DFT results

Crystal & System & Method & Remark & Result \\
\hline
pristine (010) facet of β-phase Ga$_{2}$O$_{3}$ & Al atom (in CH3AlCl; bonded to C and Cl, and to 2 O of the surface) of reacted AlMe2Cl (split into CH3AlCl (on Ga and O) and CH3 (on Ga)), adsorbed at an areal density of 0.73/nm² & PBEsol ΔSCF on r2SCAN+rVV10 geometries & not checked against measurements; the surface is metastable, as it has a lower form; other products may be lower & Al 2p3/2 BE shift from the vapor-phase Me2AlCl value for Al with bonds to 2 C and Cl -0.50 eV \\
hydroxylated α-Al$_{2}$O$_{3}$(1-102) surface with 4.1 terminal and 4.1 bridging OH groups per nm² & surface Al atom (bonded to 5 O, and to S of the adsorbate; 1.6 Å below the adsorbate-free surface's top heavy atom) beside reacted H2S (split into SH (on Al) and H (on O)), adsorbed at an areal density of 0.82/nm² & PBEsol ΔSCF on r2SCAN+rVV10 geometries & its lab check passed, but had no case like this; other products may be lower & XPS chemical shift of Al 2p3/2 from the substrate component 0.21 eV \\
hydroxylated (001) face of monoclinic-phase HfO$_{2}$ bearing 7.6 bridging OH groups per square nanometer & Al atom (in CH3AlCl; bonded to C and Cl, and to 3 O of the surface) of the adsorbed product of the step O-H* + AlMe2Cl → O-AlMeCl* + CH4, adsorbed at an areal density of 0.95/nm² & PBEsol ΔSCF on r2SCAN+rVV10 geometries & not checked against measurements; the product may have lower forms & Al 2p3/2 BE shift from the vapor-phase Me2AlCl value for Al with bonds to 2 C and Cl -1.95 eV \\
amorphous Si$_{2}$N$_{2}$O surface with NH$_{2}$, OH and NH densities of 1.7, 3.4 and 3.4 nm⁻², respectively & Al atom (bonded to 3 Cl, and to O of the surface) of intact adsorbed AlCl3, adsorbed at an areal density of 0.85/nm² & r2SCAN ΔSCF on r2SCAN+rVV10 geometries & not checked against measurements; one small patch, and a learned potential made the glass; the surface is metastable, as it has a lower form; a bond of the surface opens & Al 2p3/2 XPS peak shift in binding energy, referenced to Al with 3 bonded Cl neighbours in AlCl$_{3}$ vapour -3.61 eV; initial-state term of ΔE$_{B}$(Al 2p3/2) relative to Al attached to 3 Cl in AlCl$_{3}$ gas -2.65 eV; final-state component ΔE$_{final}$ of the Al 2p3/2 shift from Al bonded to 3 Cl in AlCl$_{3}$ gas -0.96 eV \\
AlN(0001), with three F for every four top Al atoms & surface Al atom (bonded to 3 N, and to F of the adsorbate; 1.8 Å below the adsorbate-free surface's top heavy atom) beside intact adsorbed HF, coverage 1.00 per nm² & r2SCAN ΔSCF on r2SCAN+rVV10 geometries & its lab check passed, but had no case like this; the slab has an unscreened polarization field; partly dissociated, with a bond stretched by over 18%; the slab's own field lowers the top's lines by roughly 0.55 eV against the substrate's; a bond of the surface opens & XPS chemical shift of Al 2p3/2 from the substrate component 0.42 eV; initial-state term of ΔE$_{B}$(Al 2p3/2) relative to the substrate line 0.05 eV \\
hydroxylated (001) face of monoclinic-phase ZrO$_{2}$ bearing 7.5 bridging OH groups per square nanometer & Al atom (in AlCl2; bonded to 2 Cl, and to 3 O of the surface) of the adsorbed product of the step O-H* + AlCl3 → O-AlCl2* + HCl, adsorbed at an areal density of 0.93/nm² & HSE06 ΔSCF on r2SCAN+rVV10 geometries & not checked against measurements; the product may have lower forms & Al 2p3/2 XPS peak shift in binding energy, referenced to Al with 3 bonded Cl neighbours in AlCl$_{3}$ vapour -3.48 eV \\
(111) face of TiN with a full O adlayer, one-third H-capped, occupying the positions of the missing next N layer & Al atom (in C2H6Al; bonded to 2 C, and to 2 O of the surface) of the adsorbed product of the step O-H* + AlMe3 → O-AlMe2* + CH4, adsorbed at an areal density of 1.08/nm² & RPBE ΔSCF on r2SCAN+rVV10 geometries & not checked against measurements; an idealized termination; the product may have lower forms & core-level Al 2p3/2 binding-energy shift (relative to Al bonded to 3 C in gaseous AlMe3, after adding the adsorbate-free surface's work function) -2.29 eV \\
bare GaAs(110) & Al atom (bonded to O and 2 C, and to As of the surface) of intact adsorbed AlMe2(OiPr), coverage 0.74 per nm² & PBEsol ΔSCF on r2SCAN+rVV10 geometries & not checked against measurements & relative Al 2p3/2 binding energy (zero at Al bonded to O and 2 C in gas-phase Me2AlOiPr) -1.42 eV \\